HSE06 gives Y2Zr2O5Se2 in I4/mmm a computed direct band gap of 2.69 eV, a computed band gap including spin-orbit coupling of 2.53 eV and a computed smallest direct gap including spin–orbit coupling (SOC) of 2.53 eV.
r²SCAN gives lithium yttrium selenide (Li3YSe3) in R-3, rhombohedral a computed direct band gap of 3.31 eV.
HSE06 predicts that Cu2C4N2H4SI2 in P-1 has a computed direct band gap of 1.99 eV, a computed band gap including spin-orbit coupling of 1.88 eV and a computed smallest direct gap including spin–orbit coupling (SOC) of 1.89 eV.
HSE06 gives C10H8Cl4N2Zn in P-1, triclinic a computed direct band gap of 4.49 eV and a computed band gap including spin-orbit coupling of 4.49 eV.
HSE06 gives ordered Cd0.75Zn0.25Se in P-43m, cubic a computed direct band gap of 1.70 eV, a computed band gap including spin-orbit coupling of 1.56 eV and a computed smallest direct gap including spin–orbit coupling (SOC) of 1.56 eV.
HSE06 gives Gd4Au2O9 in Pbcn a computed direct band gap of 3.76 eV and a computed band gap including spin-orbit coupling of 3.70 eV.
r²SCAN gives Sr6Te4O12Br4 in C2/m, monoclinic a computed direct band gap of 4.26 eV and a computed band gap including spin-orbit coupling of 4.11 eV.
HSE06 predicts that rubidium bismuth vanadium oxide (Rb3BiV2O8) in P-3m1, trigonal has a computed direct band gap of 4.65 eV, a computed band gap including spin-orbit coupling of 4.06 eV and a computed smallest direct gap including spin–orbit coupling (SOC) of 4.06 eV.
HSE06 predicts that mercury indium sulfide (Hg3In2S6) in R3, rhombohedral has a computed direct band gap of 1.51 eV, a computed band gap including spin-orbit coupling of 1.49 eV and a computed smallest direct gap including spin–orbit coupling (SOC) of 1.49 eV.
HSE06 gives sodium silver plutonium iodide (NaAgPuI6) in P312, trigonal a computed direct band gap of 0.85 eV.
GW (G0W0@r2SCAN) predicts that melilite-type Be2Dy2GeO7 (remark: 4f levels left out) has a computed direct band gap of 7.32 eV, a quasiparticle residue at the top of the valence band of 0.79 and a Z_CBM of 0.85.
HSE06 gives Hg2ZnF8 in P-1 a computed direct band gap of 1.79 eV.
HSE06 predicts that cesium bismuth neptunium sulfide (Cs3Bi2NpS6) in C2/m, monoclinic has a computed direct band gap of 2.06 eV.
r2SCAN+rVV10 gives Cs8Sb2Te in Immm, orthorhombic a computed direct band gap of 1.03 eV and a computed band gap including spin-orbit coupling of 0.73 eV.
HSE06 predicts that LiSc5S8 in F-43m has a computed direct band gap of 2.77 eV and a computed band gap including spin-orbit coupling of 2.74 eV.
HSE06 predicts that francium rubidium phosphide (Fr4RbP4) in Cm, monoclinic has a computed direct band gap of 0.84 eV.
HSE06 predicts that K3EuGe3O10H2 in Pnma, orthorhombic has a computed direct band gap of 4.14 eV.
HSE06 predicts that cesium gold thorium telluride (CsAuThTe3) in Cmcm, orthorhombic has a computed direct band gap of 1.58 eV, a computed band gap including spin-orbit coupling of 1.44 eV and a computed smallest direct gap including spin–orbit coupling (SOC) of 1.45 eV.
HSE06 gives rubidium potassium magnesium hydride (RbKMg2H6) in P4/mmm, tetragonal a computed direct band gap of 4.82 eV and a computed band gap including spin-orbit coupling of 3.39 eV.
r²SCAN gives lithium magnesium zirconium oxide (Li2MgZrO4) in I-4m2, tetragonal a computed direct band gap of 3.87 eV.
HSE06 gives thallium mercury oxide (TlHgO) in C2/m, monoclinic a computed direct band gap of 1.65 eV, a computed band gap including spin-orbit coupling of 0.94 eV and a computed smallest direct gap including spin–orbit coupling (SOC) of 1.62 eV.
HSE06 gives CrHBr4 in C2/c a computed direct band gap of 2.97 eV.
HSE06 predicts that ordered Cs0.2Rb0.8F in C2/m, monoclinic has a computed direct band gap of 7.67 eV and a computed band gap including spin-orbit coupling of 7.49 eV.
HSE06 gives C10H10N2S6Zn in C2/c, monoclinic a computed direct band gap of 3.34 eV and a computed band gap including spin-orbit coupling of 3.30 eV.